RPBE on rescaled rev-vdW-DF2 geometries run on Cu in place of one Ni atom 3.3 Å below the Ni/Si-terminated NiSi(010) surface, axes b < a < c (remark: the same calculation in rev-vdW-DF2 missed its lab check on pure metals) finished: energy to replace one nickel atom with copper, using solid copper and ferromagnetic solid nickel as reservoirs = 1.24 eV, segregation energy ΔE_seg referenced to a like site 5.0 Å beneath the surface (negative values favour this site) = -0.02 eV
r2SCAN+rVV10 on rescaled rev-vdW-DF2 geometries run on Al in place of one Si atom 0.6 Å below the Co/Si-terminated CoSi(100) surface (remark: the same calculation in rev-vdW-DF2 missed its lab check on pure metals; the slab may have a lower magnetic state; the clean slab may be magnetic) finished: Al-for-Si substitution energy vs. solid aluminum and silicon = 0.11 eV
rev-vdW-DF2 run on Ru_Si in MoSi2(112) (tetragonal phase, Si termination, depth 2.5 Å) (remark: this method missed its lab check on pure metals) finished: Ru-for-Si substitution energy vs. solid ruthenium and silicon = 2.02 eV, segregation energy ΔE_seg referenced to a like site 4.4 Å beneath the surface (negative values favour this site) = -0.51 eV
r2SCAN+rVV10 on rescaled rev-vdW-DF2 geometries run on substitutional Sb at a site 4.4 Å below the Ir(111) surface (remark: the same calculation in rev-vdW-DF2 missed its lab check on pure metals) finished: substitution energy of Sb for Ir (Sb referenced to gas-phase SbH3 minus 3/2 H2, Ir to solid Ir) = -0.16 eV
RPBE on rescaled rev-vdW-DF2 geometries run on S in place of one Al atom 2.1 Å below the Al/Ni-terminated NiAl(110) surface (remark: the same calculation in rev-vdW-DF2 missed its lab check on pure metals) finished: substitutional formation energy E_f (μ_S from gaseous H2S minus H2, μ_Al from bulk solid Al) = 2.55 eV, segregation energy ΔE_seg referenced to a like site 4.2 Å beneath the surface (negative values favour this site) = -0.29 eV
rev-vdW-DF2 run on Si-terminated C54 TiSi2(111) slab with Ta substituted at one Si site 0.6 Å below the surface, indices refer to a cell with a < b < c (remark: this method missed its lab check on pure metals; the clean surface is partly reconstructed) finished: Ta-for-Si substitution energy vs. solid tantalum and silicon = 2.25 eV, segregation energy ΔE_seg referenced to a like site 4.4 Å beneath the surface (negative values favour this site) = 0.71 eV
r2SCAN+rVV10 on rescaled rev-vdW-DF2 geometries run on substitutional Mg at a site 3.7 Å below the Rh(100) surface (remark: the same calculation in rev-vdW-DF2 missed its lab check on pure metals) finished: Mg-for-Rh substitution energy vs. solid magnesium and rhodium = -0.62 eV
rev-vdW-DF2 run on Sc in place of one Mo atom 4.4 Å below the Mo(110) surface (remark: this method missed its lab check on pure metals) finished: Sc-for-Mo substitution energy vs. solid scandium and molybdenum = -0.24 eV
RPBE on rescaled rev-vdW-DF2 geometries run on Ni substituting for one Ti atom at a depth of 4.2 Å in Al-terminated γ-TiAl(110), hkl relative to the axes of the 4-atom unit cell (remark: the same calculation in rev-vdW-DF2 missed its lab check on pure metals) finished: Ni-for-Ti replacement energy (reference states: ferromagnetic solid for Ni, elemental solid for Ti) = 0.19 eV
BEEF-vdW on rescaled rev-vdW-DF2 geometries run on substitutional W at the Sc site 2.6 Å below the Al/Sc-terminated Al3Sc(111) surface (remark: the same calculation in rev-vdW-DF2 missed its lab check on pure metals) finished: W-for-Sc substitution energy vs. solid tungsten and scandium = 1.51 eV, segregation energy ΔE_seg referenced to a like site 4.9 Å beneath the surface (negative values favour this site) = -0.41 eV
BEEF-vdW on rescaled rev-vdW-DF2 geometries run on substitutional P at a site 0.7 Å below the Ru(10-10) surface, P moves off-site on relaxation (remark: the same calculation in rev-vdW-DF2 missed its lab check on pure metals) finished: substitution energy of P for Ru (P referenced to gas-phase PH3 minus 3/2 H2, Ru to solid Ru) = -1.29 eV, segregation energy ΔE_seg referenced to a like site 4.6 Å beneath the surface (negative values favour this site) = -1.70 eV
rev-vdW-DF2 run on carbon incorporated at one lattice site of the silicon plane that terminates the (112) surface of tetragonal WSi2, C moves off-site on relaxation (remark: this method missed its lab check on pure metals) finished: E_sub (C from CH4(g) − 2 H2(g), Si to Si(s)) = 2.81 eV, segregation energy ΔE_seg referenced to a like site 4.4 Å beneath the surface (negative values favour this site) = -1.61 eV
r2SCAN+rVV10 on rescaled rev-vdW-DF2 geometries run on ruthenium replacing one aluminum atom in the outermost layer of the (110) surface of IrAl terminated by aluminum and iridium (remark: the same calculation in rev-vdW-DF2 missed its lab check on pure metals) finished: Ru-for-Al substitution energy vs. solid ruthenium and aluminum = 3.50 eV, segregation energy ΔE_seg referenced to a like site 4.4 Å beneath the surface (negative values favour this site) = -0.92 eV
RPBE on rescaled rev-vdW-DF2 geometries run on substitutional Sn at a site 2.2 Å below the W(110) surface (remark: the same calculation in rev-vdW-DF2 missed its lab check on pure metals) finished: E_f(Sn_W) with μ_Sn from solid α-Sn and μ_W from solid W = 2.09 eV, segregation energy ΔE_seg referenced to a like site 4.4 Å beneath the surface (negative values favour this site) = 0.18 eV
rev-vdW-DF2 run on substitutional As at the Pt site 1.0 Å below the Si-terminated PtSi(011) surface, unit cell with b < a < c, As leaves the site during geometry optimization (remark: this method missed its lab check on pure metals) finished: substitution energy of As for Pt (As referenced to gas-phase AsH3 minus 3/2 H2, Pt to solid Pt) = 0.52 eV, segregation energy ΔE_seg referenced to a like site 4.0 Å beneath the surface (negative values favour this site) = -1.76 eV
BEEF-vdW on rescaled rev-vdW-DF2 geometries run on Sb-substituted CoSi2(111) (Si-terminated, one Si → Sb, site depth 4.5 Å) (remark: the same calculation in rev-vdW-DF2 missed its lab check on pure metals; the thin clean slab is slightly more stable with its upper planes slid) finished: substitution energy of Sb for Si (Sb referenced to gas-phase SbH3 minus 3/2 H2, Si to solid Si) = 0.40 eV, segregation energy ΔE_seg referenced to a like site 6.1 Å beneath the surface (negative values favour this site) = 0.01 eV